* Cs$_2$PdPt$_2$Se$_4$ (Fmmm): GGA-PBEsol atomic volume 29 A^3/atom
* NbMo (Pm-3m): PET-OMAD-S (machine-learned potential) (remark: without LO-TO splitting) highest phonon wavenumber at q = 0 (without LO–TO splitting) 246 1/cm